Crystal & System & Functional & Remark & Result \\
\hline
non-crystalline Al$_2$O$_3$ with an areal fluorine density of 7.2 atoms nm⁻² & reaction F* + HfCl4 → Cl* + HfFCl3 at a full inhibitor layer of (dimethylamino)trimethylsilane (bound by SiMe3(NMe2) → SiMe3(NMe2)*; 0.9 per nm²), in-plane cell area 1.11 nm², pressure of the gas 10 Pa & transition-state theory on ωB97M-V//r2SCAN+rVV10 & not checked against measurements; one patch of a glass that a learned potential made; the slab has a lower form; with estimated vibrations & Arrhenius activation energy of the gaseous product's desorption step, 250 °C 1.40 eV; log10[k$_{des}$(product) (s⁻¹)] at 250 °C 4.2 \\
amorphous-like RuO$_2$ layer on Ru(0001) with 3.8 surface OH per nm² (modelling Ru's native oxide) & reaction O-H* + Hf(NMe2)4 → O-Hf(NMe2)3* + HNMe2 (Hf(NMe2)4 = tetrakis(dimethylamido)hafnium) at a full inhibitor layer of acetylacetone (enol) (bound by Hacac + OH* → C5H7O2* + H2O; 2.5 per nm²), less one molecule per cell,, 1.57 nm² periodic slab model & optB88-vdW//r2SCAN+rVV10 & not checked against measurements; its electronic state is in doubt; one patch of a glass that a learned potential made; other bonds change too & reaction energy to the adsorbed products, relative to the separated reactants -2.82 eV; net reaction energy with reactants and products at infinite separation -3.22 eV \\